{"compound": "tetragonal thallium indium bromide (Tl₄InBr₅)", "space_group": "#87", "system": "(1 1 0) slab, 7.3 Å thick", "method": "DFT (PBEsol)", "computed band gap [eV]": 2.05}
{"compound": "orthorhombic MgLa₂Zn₄In₃ intermetallic", "space_group": "#21", "system": "substitutional Ag impurity at the In site (Ag_{In}) (4-fold site), 1 in every 9 substituted", "method": "DFT (PBEsol)", "density of states within about 0.4 eV of the Fermi level [states/eV per atom]": 0.474}